[HSE06 on r²SCAN geometries] amorphous gallium zinc oxide with an atomic Ga:Zn ratio of 1:5, Zn atom (bonded to 4 O; 3.59 Å from the defect) at interstitial H (charge -1; as a hydroxyl; nearest metals Ga at 2.4 Å, Zn at 2.4 Å, Zn at 2.8 Å, Zn at 3.0 Å and Zn at 3.1 Å) (remark: such values missed their lab check; a learned potential made the glass; metals trap two of the electrons, and in HSE06 such forms are almost never as stable as charge +1; includes a lasting rearrangement of the glass): zinc-67 quadrupolar coupling C_Q = 21.8 MHz
[HSE06 on r²SCAN geometries] amorphous InGaZnO4 of low density (4.75 g/cm³), Zn atom (bonded to 4 O; 3.65 Å from the defect) at an O vacancy (charge +2; the missing O was bonded to 3 In and 1 Ga; nearest metals In at 2.0 Å, In at 2.2 Å, Ga at 2.4 Å, In at 2.8 Å and Zn at 3.6 Å) (remark: such values missed their lab check; a learned potential made the glass; includes a lasting rearrangement of the glass): zinc-67 quadrupolar coupling C_Q = 28.6 MHz
[DFT (r2SCAN)] amorphous In-Ga-Zn oxide (In:Ga:Zn = 2:1:1), Zn atom (bonded to 4 O; 3.10 Å from the defect) at an O vacancy with one H 2.2 Å away (charge -1; as H on metal; the missing O was bonded to 1 In and 2 Ga; the metals nearest to the vacant site are Ga at 1.0 Å, Ga at 1.8 Å, In at 2.7 Å, In at 3.0 Å and Zn at 3.4 Å) (remark: such values missed their lab check; a learned potential made the glass; metals trap two of the electrons, and in HSE06 such forms are almost never as stable as charge +1): zinc-67 quadrupolar coupling C_Q = 36.8 MHz, electric field gradient asymmetry parameter = 0.72
[LAK on r²SCAN geometries] In-Ga-Zn oxide (amorphous, 2:1:3 metal atomic ratio), Zn atom (bonded to 4 O; 3.91 Å from the defect) at an O vacancy with one H 2.6 Å away (charge -1; as H on metal; the missing O was bonded to 3 In and 1 Zn; the metals nearest to the vacant site are In at 1.8 Å, Zn at 2.3 Å, In at 2.3 Å, In at 2.6 Å and Zn at 2.8 Å) (remark: such values missed their lab check; a learned potential made the glass; it may ionize in a larger cell; metals trap two of the electrons, and in HSE06 such forms are almost never as stable as charge +1): zinc-67 quadrupolar coupling C_Q = -16.2 MHz
[HSE06 on r²SCAN geometries] amorphous In-Ga-Zn oxide (In:Ga:Zn = 1:3:2), Zn atom (bonded to 5 O; 2.50 Å from the defect) at an O vacancy holding two H (charge +2; as one H on metal and a hydroxyl; the missing O was bonded to 2 Ga and 2 Zn; nearest metals Zn at 1.5 Å, Ga at 1.9 Å, Zn at 2.2 Å, Ga at 2.3 Å and Ga at 3.3 Å) (remark: such values missed their lab check; a learned potential made the glass): zinc-67 quadrupolar coupling C_Q = -15.3 MHz
[DFT (r2SCAN)] amorphous gallium zinc oxide with an atomic Ga:Zn ratio of 1:2, Zn atom (bonded to 4 O; 3.81 Å from the defect) at an O vacancy holding one H (charge -1; as H on metal; the missing O was bonded to 4 Zn; nearest metals Zn at 1.8 Å, Zn at 1.8 Å, Zn at 2.0 Å, Zn at 2.2 Å and Ga at 3.1 Å) (remark: such values missed their lab check; a learned potential made the glass; it may ionize in a larger cell; metals trap two of the electrons, and in HSE06 such forms are almost never as stable as charge +1): zinc-67 quadrupolar coupling C_Q = -4.1 MHz, electric field gradient asymmetry parameter = 0.67
[DFT (r2SCAN)] In-Ga-Zn oxide (amorphous, 2:1:2 metal atomic ratio), Zn atom (bonded to 4 O; 2.38 Å from the defect) at two interstitial H from a split H2 (charge 0; as one H on metal and a hydroxyl; the metals nearest to either H are In at 1.9 Å, Zn at 2.4 Å, Zn at 2.4 Å, Zn at 2.5 Å and Zn at 2.5 Å) (remark: such values missed their lab check; a learned potential made the glass): zinc-67 quadrupolar coupling C_Q = 30.5 MHz, electric field gradient asymmetry parameter = 0.43
[HSE06 on r²SCAN geometries] In-Ga-Zn oxide (amorphous, 1:2:1 metal atomic ratio), Zn atom (bonded to 4 O; 3.46 Å from the defect) at an O vacancy (charge +2; the missing O was bonded to 1 In, 2 Ga and 1 Zn; nearest metals In at 2.2 Å, Ga at 2.3 Å, Ga at 2.3 Å, Zn at 2.4 Å and Ga at 3.2 Å) (remark: such values missed their lab check; a learned potential made the glass; includes a lasting rearrangement of the glass): zinc-67 quadrupolar coupling C_Q = 25.0 MHz
[HSE06 on r²SCAN geometries] In-Ga-Zn oxide (amorphous, 1:3:6 metal atomic ratio), Zn atom (bonded to 5 O; 3.51 Å from the defect) at an O vacancy (charge +2; the missing O was bonded to 1 Ga and 2 Zn; nearest metals Zn at 2.3 Å, Zn at 2.4 Å, Ga at 2.5 Å, Zn at 2.9 Å and Ga at 3.0 Å) (remark: such values missed their lab check; a learned potential made the glass): zinc-67 quadrupolar coupling C_Q = -24.5 MHz
[DFT (r2SCAN)] amorphous gallium zinc oxide with an atomic Ga:Zn ratio of 5:1, Zn atom (bonded to 4 O; to 5 O without the defect; 2.23 Å from the defect) at an O vacancy holding one H (charge -1; as H on metal; the missing O was bonded to 2 Ga and 2 Zn; nearest metals Zn at 1.6 Å, Ga at 1.8 Å, Ga at 2.1 Å, Zn at 2.2 Å and Ga at 3.2 Å) (remark: such values missed their lab check; a learned potential made the glass; metals trap two of the electrons): zinc-67 quadrupolar coupling C_Q = -20.0 MHz, electric field gradient asymmetry parameter = 0.46
[LAK on r²SCAN geometries] amorphous In-Zn oxide (In:Zn = 5:1), Zn atom (bonded to 5 O at 1.92 to 2.14 Å), defect-free, quenched sample 7 (remark: such values missed their lab check; a learned potential made the glass; the sign means little, as η is near 1): zinc-67 quadrupolar coupling C_Q = -22.8 MHz
[r²SCAN with semicore states] amorphous In-Zn oxide (In:Zn = 1:2), Zn atom (bonded to 4 O at 1.92 to 1.97 Å), defect-free, quenched sample 5 (remark: such values missed their lab check; a learned potential made the glass): zinc-67 quadrupolar coupling C_Q = -13.9 MHz
[LAK on r²SCAN geometries] amorphous indium zinc oxide with an atomic In:Zn ratio of 1:3, Zn atom (bonded to 4 O at 1.95 to 2.04 Å), undefected host, quenched structure no. 7 (remark: such values missed their lab check; a learned potential made the glass): zinc-67 quadrupolar coupling C_Q = 18.1 MHz
[LAK on r²SCAN geometries] amorphous In-Zn oxide (In:Zn = 1:5), Zn atom (bonded to 4 O; 3.38 Å from the defect) at interstitial H (charge -1; as H on metal; nearest metals Zn at 1.6 Å, In at 1.9 Å, Zn at 2.2 Å, Zn at 3.1 Å and In at 3.2 Å) (remark: such values missed their lab check; a learned potential made the glass; usually not the lowest form at this charge; includes a lasting rearrangement of the glass): zinc-67 quadrupolar coupling C_Q = 26.9 MHz
[DFT (r2SCAN)] amorphous In-Zn oxide (In:Zn = 1:1), Zn atom (bonded to 5 O; to 4 O without the defect; 2.51 Å from the defect) at interstitial H (charge -1; as a hydroxyl; nearest metals Zn at 2.5 Å, Zn at 2.5 Å, In at 2.6 Å, In at 2.9 Å and In at 3.1 Å) (remark: such values missed their lab check; a learned potential made the glass; it may ionize in a larger cell; metals trap two of the electrons, and in HSE06 such forms are almost never as stable as charge +1; includes a lasting rearrangement of the glass): zinc-67 quadrupolar coupling C_Q = -18.8 MHz, electric field gradient asymmetry parameter = 0.65
[r²SCAN with semicore states] amorphous In-Ga-Zn oxide (In:Ga:Zn = 5:1:6), Zn atom (bonded to 4 O at 1.96 to 2.03 Å), defect-free, quenched sample 5 (remark: such values missed their lab check; a learned potential made the glass): zinc-67 quadrupolar coupling C_Q = 16.6 MHz
[r²SCAN with semicore states] In-Ga-Zn oxide (amorphous, 1:1:4 metal atomic ratio), Zn atom (bonded to 4 O at 1.91 to 2.06 Å), undefected host, quenched structure no. 5 (remark: such values missed their lab check; a learned potential made the glass): zinc-67 quadrupolar coupling C_Q = -22.2 MHz
[HSE06 on r²SCAN geometries] In-Ga-Zn oxide (amorphous, 4:1:1 metal atomic ratio), Zn atom (bonded to 4 O; 3.59 Å from the defect) at an O vacancy with one H 3.7 Å away (charge -1; as H on metal; the missing O was bonded to 4 In; the metals nearest to the vacant site are Ga at 1.7 Å, In at 1.7 Å, In at 1.8 Å, In at 3.2 Å and Zn at 3.6 Å) (remark: such values missed their lab check; a learned potential made the glass; it may ionize in a larger cell; metals trap two of the electrons, and in HSE06 such forms are almost never as stable as charge +1): zinc-67 quadrupolar coupling C_Q = -37.5 MHz
[LAK on r²SCAN geometries] In-Ga-Zn oxide (amorphous, 3:1:1 metal atomic ratio), Zn atom (bonded to 4 O at 1.84 to 2.01 Å), undefected host, quenched structure no. 8 (remark: such values missed their lab check; a learned potential made the glass; the sign means little, as η is near 1): zinc-67 quadrupolar coupling C_Q = 20.7 MHz
[LAK on r²SCAN geometries] amorphous In-Ga-Zn oxide (In:Ga:Zn = 1:1:2), Zn atom (bonded to 4 O; 2.76 Å from the defect) at an O vacancy (charge +2; the missing O was bonded to 2 In and 2 Zn; nearest metals Zn at 2.3 Å, In at 2.3 Å, In at 2.3 Å, Zn at 2.8 Å and Zn at 3.2 Å) (remark: such values missed their lab check; a learned potential made the glass): zinc-67 quadrupolar coupling C_Q = 35.0 MHz
[HSE06 on r²SCAN geometries] amorphous In-Zn oxide (In:Zn = 2:1), Zn atom (bonded to 3 O; to 4 O without the defect; 2.95 Å from the defect) at interstitial H (charge -1; as a hydroxyl; nearest metals Zn at 2.5 Å, Zn at 2.6 Å, In at 2.7 Å, In at 2.8 Å and In at 2.9 Å) (remark: such values missed their lab check; a learned potential made the glass; metals trap two of the electrons, and in HSE06 such forms are almost never as stable as charge +1; includes a lasting rearrangement of the glass): zinc-67 quadrupolar coupling C_Q = 49.2 MHz
[LAK on r²SCAN geometries] amorphous gallium zinc oxide with an atomic Ga:Zn ratio of 1:1, Zn atom (bonded to 4 O at 1.88 to 2.28 Å), undefected host, quenched structure no. 4 (remark: such values missed their lab check; a learned potential made the glass): zinc-67 quadrupolar coupling C_Q = 36.1 MHz
[LAK on r²SCAN geometries] In-Ga-Zn oxide (amorphous, 1:4:1 metal atomic ratio), Zn atom (bonded to 4 O; 2.30 Å from the defect) at an O vacancy (charge +2; the missing O was bonded to 1 In, 1 Ga and 1 Zn; nearest metals Ga at 2.0 Å, Zn at 2.3 Å, In at 2.8 Å, Ga at 3.1 Å and Zn at 3.1 Å) (remark: such values missed their lab check; a learned potential made the glass; includes a lasting rearrangement of the glass): zinc-67 quadrupolar coupling C_Q = 38.3 MHz
[LAK on r²SCAN geometries] amorphous gallium zinc oxide with an atomic Ga:Zn ratio of 2:1, Zn atom (bonded to 4 O; 3.30 Å from the defect) at an O vacancy with one H 3.4 Å away (charge +1; as H on metal; the missing O was bonded to 2 Ga and 1 Zn; the metals nearest to the vacant site are Ga at 1.7 Å, Ga at 2.0 Å, Zn at 2.1 Å, Ga at 3.3 Å and Zn at 3.4 Å) (remark: such values missed their lab check; a learned potential made the glass): zinc-67 quadrupolar coupling C_Q = 15.7 MHz